{"formula": "Pt2CuSi4", "sg": "R-3m", "xc": "DFT-r2SCAN", "absorption cross section per particle volume (C_abs/V) for a small sphere immersed in water, 400 to 700 nm [μm²/μm³]": 18, "absorption cross section per particle volume (C_abs/V) for a small sphere immersed in water, 700 to 1350 nm [μm²/μm³]": 6.4}
{"formula": "AgSbSBr2", "sg": "Cmcm", "xc": "r²SCAN+rVV10", "minimum Ag–S interatomic distance [angstrom]": 2.52, "minimum Sb–S interatomic distance [angstrom]": 2.57, "minimum Sb–Br interatomic distance [angstrom]": 2.86}